According to revPBE, Ce<sub>2</sub>ZrO<sub>6</sub> (space group P-3m1) has a calculated band gap of 1.77 eV.